1. Pb5CdSeTe5 (P3m1), -0.8% isotropic strain within the (0001) plane: DFT-HSE06 strain normal to the (0001) plane 0.780 %